Q: What does r²SCAN on HSE06 geometries give for the (Al_Si + Al_Si) complex in Si (charge -1, spin 1/2, about D3d symmetry, nucleus: Si with 3 Si at 2.34 to 2.35 Å and 1 Al at 2.40 Å, 2.4 Å from the atom with the most spin, mean of 6 alike) (remark: the isotropic part lacks core polarization)?
A: The ²⁹Si isotropic hf coupling (A_xx + A_yy + A_zz)/3 is -12.6 MHz and the axial spin-dipolar term b of the ²⁹Si A-tensor (A∥ = a_iso + 2b) is -2.74 MHz.